Simulation summary

- NiAuSn2 (P-3m1): r2SCAN meta-GGA total magnetic moment per atom 0.00 μ_B/atom
- Cu2ZnGeTeS3 (P1): HSE06 hybrid DFT total magnetic moment per atom 0.00 μ_B/atom
- Ba3V2O3S4 (P63): r2SCAN+rVV10 (remark: the magnetic order is undecided) total magnetic moment per atom 0.17 μ_B/atom
- NaLa3Te4 (I4/mmm): r2SCAN meta-GGA total magnetic moment per atom 0.00 μ_B/atom
- CsV2I6 (P-31m): r2SCAN meta-GGA (remark: the magnetic order is undecided) total magnetic moment per atom 0.56 μ_B/atom
- Tb3AlS6 (Cmc21): r2SCAN+rVV10 (remark: 4f moments left out) total magnetic moment per atom 0.00 μ_B/atom
- zincite (zinc(II) oxide): r2SCANh total magnetic moment per atom 0.00 μ_B/atom [observed: ZnO (P63mc): saturation moment per atom = 0.0045 μB (298 K, defect-induced magnetism, 480 nm thick film, maximum versus thickness; bulk is diamagnetic, SQUID magnetometry)]
- LuBiS3 (Pnma): HSE06 hybrid DFT total magnetic moment per atom 0.00 μ_B/atom
- KAgCO3 (potassium silver carbonate) (Ibca): r2SCAN+rVV10 total magnetic moment per atom 0.00 μ_B/atom
- Zr4GeTe5 (R-3m): r2SCAN+rVV10 total magnetic moment per atom 0.00 μ_B/atom
- Li4Ti5V3O16 (Cm): r2SCAN+U total magnetic moment per atom 0.00 μ_B/atom
- Ti3GeO (Cmcm): r2SCAN meta-GGA total magnetic moment per atom 0.00 μ_B/atom
- HgSb2 (P-3m1): r2SCAN+D4 total magnetic moment per atom 0.00 μ_B/atom
- cubic perovskite RbMgF3 (Pm-3m): rev-vdW-DF2 total magnetic moment per atom 0.00 μ_B/atom
- SmFeCo (Imma): r2SCAN meta-GGA (remark: 4f moments left out) total magnetic moment per atom 1.03 μ_B/atom
- LuZn3GaO6 (R3m): r2SCAN meta-GGA total magnetic moment per atom 0.00 μ_B/atom